We ran LDA on orthorhombic Li₂SiS₃ (Cmc2₁) and found that its cell volume per atom is 18.6 Å³/atom.

When trigonal GaB₂NAs₂ (P3m1) is calculated with HSE06, the cell volume per atom is 13.0 Å³/atom.

When ThNBr (P4/nmm) (-1.5% biaxial strain in the (001) plane) is calculated with PBEsol (remark: doubtful: it relaxed to a cell whose proportions differ from the given one's by over 8%; without LO-TO splitting), the highest Γ-point phonon frequency is 574 cm⁻¹.

We ran PBEsol on HSE06 bands + SOC on tetragonal CsLiCdS₂ (I4̄m2) and found that its electron mobility averaged over all directions at room temperature is 91.07 cm² V⁻¹ s⁻¹, its electron mobility (⊥ c, 300 K) is 97.48 cm² V⁻¹ s⁻¹ and its electron mobility μe in the c direction at room temperature is 78.24 cm² V⁻¹ s⁻¹.

We ran MACE-MPA-0+D3(BJ) (machine-learned potential) on monoclinic BaSrC₂O₆ (P2₁/m) and found that its bulk elastic modulus is 55 GPa.

We ran BEEF-vdW on KSrMgIn (F-43m) and found that its cell volume per atom is 38.0 Å³/atom.

We ran r2SCAN+D3(BJ)-ATM on tetragonal Cd₅SSe₄ (I4̄) and found that its cell volume per atom is 27.8 Å³/atom.

When stannite Cu2HgGeS4 (I-42m) is calculated with HSE06, the calculated direct gap Eg,dir is 1.088 eV. In experiments on Cu2HgGeS4 (high-temperature orthorhombic, Pmn21), the band gap is 1.6 eV.